Simulation summary

We ran r²SCAN+D4 on triclinic NHS₂F₆ (P1) and found that its average volume per atom is 14.0 Å^3/atom.